First-principles data

trigonal PdNi$_2$InSb (space group P3m1), neutral antisite indium on the palladium sublattice, 30-atom cell, from the pure elements by optPBE-vdW (remark: doubtful: it includes the strain energy of another functional's geometry) -> formation energy 0.87 eV
triclinic ordered Hf$_{0.5}$Zr$_{0.5}$Se$_{0.5}$Te$_{1.5}$ (space group P1) by r2SCAN -> calculated band gap 0.00 eV
InGa5AlSb7 (space group Cm), neutral Sb vacancy (site 6 of 7), 28-atom cell by PBEsol -> calculated gap between filled and empty levels 0.000 eV
trigonal SrGeV$_2$O$_8$ (space group P$\bar{3}$), neutral vanadium vacancy, 36-atom cell by PBEsol -> net spin moment of the cell 1 μB, largest spin moment on one atom 0.283 μB
Pb3S2Se (space group P21/m), (010) surface, 6.3 Å film by WC -> electron affinity 3.83 eV
ZnBiInS4 (space group Imma), neutral In vacancy, 28-atom cell, from the pure elements by LDA (remark: doubtful: it includes the strain energy of another functional's geometry) -> formation energy 4.28 eV
NbGeAs (space group P4/nmm), (100) surface, 10.7 Å film by PBEsol -> surface energy 1.70 J/m2
rhombohedral VCoSi (space group R$\bar{3}$m), neutral hydrogen at an interstitial site, 24-atom cell, from the pure elements by PBEsol -> formation energy -0.02 eV
orthorhombic ordered Cs$_{0.25}$Rb$_{0.25}$Li$_{0.5}$Br (space group Amm2), iodine atom occupying a bromine lattice site (site 2 of 3), 1 in 16 by PBEsol -> calculated widest gap near the Fermi level 4.229 eV, calculated gap between filled and empty levels 4.229 eV
CrCoGe (space group P63/mmc), Si substituting for Ge, 1 in 12 by r2SCAN -> substitution energy -0.59 eV
monoclinic GeSi$_2$ (space group Pm), antimony atom occupying a silicon lattice site (site 4 of 8), 1 in 16 by r2SCAN (remark: doubtful) -> substitution energy 1.06 eV
LaBiTe (space group Pnma), Zr substituting for La, 1 in 8 by TASK -> calculated widest gap near the Fermi level 0.608 eV, calculated gap between filled and empty levels 0.000 eV
monoclinic Pt$_6$Ni$_5$Al (space group C2/m), (100)-oriented surface, 6.5 Å film by BEEF-vdW (remark: doubtful: it includes the strain energy of another functional's geometry) -> surface energy 1.57 J/m2
Nb2V3Mo2 (space group R-3m), (10-11) surface, 11.2 Å film by r2SCAN -> work function 3.78 eV
hexagonal FeB$_2$ (space group P6$_3$/mmc) by rev-vdW-DF2 -> density of states within about 0.2 eV of the Fermi level 0.460 states/eV per atom
monoclinic Hf$_4$CN$_3$ (space group C2/m), neutral antisite nitrogen on the carbon sublattice, 48-atom cell, from the pure elements by PBEsol -> formation energy -1.70 eV
TaMo2CN2 (space group P-6m2) by r2SCAN -> density of states within about 0.2 eV of the Fermi level 0.316 states/eV per atom
orthorhombic Zr$_2$Pt$_3$Si$_4$ (space group Cmce) by r2SCAN+SOC -> density of states within about 0.4 eV of the Fermi level 0.326 states/eV per atom
monoclinic ordered Nb$_5$Mo$_{0.5}$W$_{0.5}$ (space group C2/m) by HSE06 (remark: doubtful: it includes the strain energy of another functional's geometry) -> formation energy -0.02 eV/atom
Ga3Al3P5As (space group P2), Sn substituting for Al (next to 1 As and 3 P), 1 in 6 by r2SCAN -> substitution energy 2.41 eV
monoclinic Hf$_3$Zr$_3$S$_2$Se$_{10}$ (space group Cm) by HSE06+D3 -> density 6.053 g/cm³, mean distance to the nearest neighbour 2.606 Å, lattice constant a 14.15 Å, lattice constant b 11.20 Å, lattice constant c 6.468 Å, β of the conventional cell 117.2 °
CdSiN2 (space group I-42d), (110) surface, 6.7 Å film by HSE06 -> calculated band gap 2.46 eV
trigonal IrAgCu$_2$Al$_4$ (space group P3m1), neutral silver vacancy, 32-atom cell, from the pure elements by r2SCAN -> formation energy 0.44 eV
trigonal ordered Mg$_{0.5}$Cd$_{0.5}$S$_{0.75}$Te$_{0.25}$ (space group P3m1), (11$\bar{2}$0)-oriented surface, 8.4 Å film by PBEsol -> ionization energy 5.61 eV